Computed values

Formula	Symmetry	Theory	Result
CsF4Rh	P-1	r2SCAN shifted to the HSE06 gap	static refractive index n(0) 1.59; optical permittivity ε_opt 2.54; real part of the complex refractive index at 589 nm 1.61; birefringence in the long-wavelength limit 0.045; birefringence Δn at 589 nm 0.050; Abbe value 47
NiPtSb2Sc2	Pm	r2SCAN shifted to the HSE06 gap+SOC	static refractive index n(0) 4.01; optical permittivity ε_opt 16.1; real part of the complex refractive index at 589 nm 4.71; birefringence in the long-wavelength limit 0.032; birefringence Δn at 589 nm 0.105; direct absorption onset at α = 1 μm⁻¹ 1.23 eV
ordered Cs0.5K0.5TiBr4	P-1	r2SCAN+U+rVV10 shifted to the HSE06 gap	static refractive index n(0) 1.77; optical permittivity ε_opt 3.13; real part of the complex refractive index at 589 nm 1.82; birefringence in the long-wavelength limit 0.005; birefringence Δn at 589 nm 0.016; direct absorption onset at α = 1 μm⁻¹ 2.57 eV
AgCl6K3Mn	R-3c	r2SCAN+U+rVV10 shifted to the HSE06 gap	static refractive index n(0) 1.70; optical permittivity ε_opt 2.90; real part of the complex refractive index at 589 nm 1.73; birefringence in the long-wavelength limit 0.028; birefringence Δn at 589 nm 0.030; Abbe value 44
HfNI	R-3m	r2SCAN+rVV10 shifted to the HSE06 gap	static refractive index n(0) 2.57; optical permittivity ε_opt 6.59; real part of the complex refractive index at 589 nm 2.70; birefringence in the long-wavelength limit 0.034; birefringence Δn at 589 nm 0.019; direct absorption onset at α = 1 μm⁻¹ 3.19 eV
AmBa2GdO6	Fm-3m	r2SCAN shifted to the HSE06 gap	static refractive index n(0) 2.10; optical permittivity ε_opt 4.40; real part of the complex refractive index at 589 nm 2.17; Abbe value 21; direct absorption onset at α = 1 μm⁻¹ 3.44 eV; computed energy difference ΔE (absorption onset minus band gap) 0.09 eV
C20H24N8O6S6	P-1	r2SCAN+rVV10 shifted to the HSE06 gap	static refractive index n(0) 2.04; optical permittivity ε_opt 4.14; real part of the complex refractive index at 589 nm 2.00; birefringence in the long-wavelength limit 0.384; birefringence Δn at 589 nm 0.873; direct absorption onset at α = 1 μm⁻¹ 0.87 eV
Co3(PO4)2·H2O	P2_1/c	r2SCAN+U shifted to the HSE06 gap	static refractive index n(0) 1.67; optical permittivity ε_opt 2.80; real part of the complex refractive index at 589 nm 1.69; birefringence in the long-wavelength limit 0.026; birefringence Δn at 589 nm 0.028; Abbe value 50
F6FePdRb	P312	r2SCAN+U shifted to the HSE06 gap	static refractive index n(0) 1.50; optical permittivity ε_opt 2.26; real part of the complex refractive index at 589 nm 1.52; birefringence in the long-wavelength limit 0.056; birefringence Δn at 589 nm 0.065; Abbe value 34
Br8Cu2KV	P-1	r2SCAN+rVV10 shifted to the HSE06 gap	static refractive index n(0) 2.98; optical permittivity ε_opt 8.86; real part of the complex refractive index at 589 nm 1.94; birefringence in the long-wavelength limit 0.458; birefringence Δn at 589 nm 0.720; direct absorption onset at α = 1 μm⁻¹ 0.63 eV
C15H14N2O3	C2/c	r2SCAN+rVV10 shifted to the HSE06 gap	static refractive index n(0) 1.76; optical permittivity ε_opt 3.08; real part of the complex refractive index at 589 nm 1.81; birefringence in the long-wavelength limit 0.335; birefringence Δn at 589 nm 0.383; Abbe value 20
CsPuVI6	P312	r2SCAN+U+rVV10 shifted to the HSE06 gap	static refractive index n(0) 1.86; optical permittivity ε_opt 3.44; real part of the complex refractive index at 589 nm 1.91; birefringence in the long-wavelength limit 0.047; birefringence Δn at 589 nm 0.067; direct absorption onset at α = 1 μm⁻¹ 2.70 eV
Ru3Al2Si3	P-1	r2SCAN shifted to the HSE06 gap	static refractive index n(0) 4.40; optical permittivity ε_opt 19.4; real part of the complex refractive index at 589 nm 4.71; birefringence in the long-wavelength limit 0.344; birefringence Δn at 589 nm 0.841; direct absorption onset at α = 1 μm⁻¹ 0.62 eV
InSe3Y	R3m	r2SCAN+rVV10 shifted to the HSE06 gap	static refractive index n(0) 2.59; optical permittivity ε_opt 6.73; real part of the complex refractive index at 589 nm 2.83; birefringence in the long-wavelength limit 0.096; birefringence Δn at 589 nm 0.184; direct absorption onset at α = 1 μm⁻¹ 1.71 eV
Cl6Cs3La	C2/c	r2SCAN+rVV10 shifted to the HSE06 gap	static refractive index n(0) 1.65; optical permittivity ε_opt 2.71; real part of the complex refractive index at 589 nm 1.67; birefringence in the long-wavelength limit 0.011; birefringence Δn at 589 nm 0.012; Abbe value 47
RaBi2F8	C2/m	r2SCAN shifted to the HSE06 gap+SOC	static refractive index n(0) 1.78; optical permittivity ε_opt 3.15; real part of the complex refractive index at 589 nm 1.81; birefringence in the long-wavelength limit 0.022; birefringence Δn at 589 nm 0.024; Abbe value 34